| formula | symmetry | theory | result |
|---|---|---|---|
| monoclinic SrFeCr2O8 | C2/m | r2SCAN+U | incompressibility 70 GPa |
| Hf3FeAl12 | P4/mmm | r2SCAN | Hf-5d N(E_F) per eV per Hf atom 0.57; Fe-3d N(E_F) per eV per Fe atom 0.52; Al-3p N(E_F) per eV per Al atom 0.14 |